First-principles data

Task: estimate the DFT-LDA result for AlWO4 (P21/c) (remark: doubtful: it includes the strain energy of another functional's geometry).
Answer: energy difference ΔE with respect to the C2/m phase 126.2 meV/atom

Task: estimate the HSE06 hybrid DFT result for BeCsAs (P4/nmm) (remark: doubtful: it includes the strain energy of another functional's geometry).
Answer: energy difference ΔE with respect to the C2/m phase 149.0 meV/atom

Task: estimate the HSE06 hybrid DFT result for gallium niobate (P2/c) (remark: doubtful: it includes the strain energy of another functional's geometry).
Answer: energy difference ΔE with respect to the C2/m phase 23.58 meV/atom

Task: estimate the DFT-LDA result for indium sulphide (C2/c) (remark: doubtful: it includes the strain energy of another functional's geometry).
Answer: energy difference ΔE with respect to the C2/m phase 62.48 meV/atom

Q: What does DFT (PBEsol) give for lithium peroxide (P-6m2)?
A: The energy difference ΔE with respect to the C2/m phase is 9.56 meV/atom.

Task: estimate the GFN1-xTB (tight binding) result for alpha-gallia.
Answer: energy difference ΔE with respect to the C2/m phase 115.7 meV/atom

Q: What does r2SCAN+D3(BJ) give for SiSSe (Ima2)?
A: The energy difference ΔE with respect to the C2/m phase is 3.29 meV/atom.

Task: estimate the vdW-DF-C09 result for silver metaborate (C2/c) (remark: doubtful: it includes the strain energy of another functional's geometry).
Answer: energy difference ΔE with respect to the C2/m phase -4.57 meV/atom

Q: What does HSE06 hybrid DFT give for AlNbO4 (P2/c) (remark: doubtful: it includes the strain energy of another functional's geometry)?
A: The energy difference ΔE with respect to the C2/m phase is 38.50 meV/atom.